DFT results

Task: estimate the r²SCAN+rVV10 result for the etch step (*O)2SiF2 + HF(g) + NH3(g) → (*O)SiF3 + *OH + NH3(g) (HF breaking the Si-O back bond, with NH3 as the proton's relay) on a-SiO2 with 4.1 F atoms/nm² (Si site with initial bond lengths Si-F 1.56, 1.58 Å and Si-O 1.60, 1.61 Å, breaking the 1.61 Å bond, 1.45 nm² cell) (remark: one edge is a state of the slab's back; one patch of a glass that a learned potential made; one site of one small amorphous model; the surface is metastable, as it has a lower form).
Answer: slab HOMO energy vs. vacuum before the reaction step -8.85 eV, pre-reaction lowest unoccupied energy level of the slab with respect to vacuum -2.36 eV, highest occupied eigenvalue of the reacted slab, referenced to the vacuum level, with no gas-phase products present -8.75 eV and E_LUMO − E_vac of the slab (after the step, any gaseous product desorbed) -2.26 eV

Task: estimate the r²SCAN+rVV10 result for the etch step (*Si)Si(OH)3 + H2O(g) → *SiH + Si(OH)4(g) (H2O breaking the last Si-Si back bond; once the site has reacted with 2 H2O) on hydrogen-terminated silicon (111) with one Si-H bond per top-layer atom (periodic slab with a lateral area of 1.15 nm²) (remark: its k-points omit Γ, so the gap may be too wide).
Answer: slab HOMO energy vs. vacuum before the reaction step -4.86 eV and pre-reaction lowest unoccupied energy level of the slab with respect to vacuum -3.36 eV

Q: What does r²SCAN+rVV10 give for the etch step (*N)2(*NH)Si(OH) + HF(g) → (*N)(*NH)SiF(OH) + *NH (HF breaking the Si-N back bond (to *N)) on NH2/NH-terminated β-Si3N4(0001) (6.0 NH2/nm², 6.0 NH/nm²) (periodic slab with a lateral area of 1.50 nm²)?
A: The slab HOMO energy vs. vacuum before the reaction step is -4.48 eV, the pre-reaction lowest unoccupied energy level of the slab with respect to vacuum is -0.57 eV and the change in outward dipole moment per cell from the initial surface to the adsorbed products is 0.08 e Å.